ZB gallium monoarsenide, Ga-Ga pair (GaAs–GaAs), charge -1, spin 1/2, about C1 symmetry, nucleus: As with 4 Ga at 2.44 to 2.47 Å, 3.93 Å from the atom with the most spin
functional: DD-PBE0 on HSE06 geometries
remark: sensitive to the k-mesh; the isotropic part lacks core polarization
A_iso(⁷⁵As): 53.2 MHz
axial hyperfine interaction parameter b for ⁷⁵As (where A∥ = a + 2b): 26.5 MHz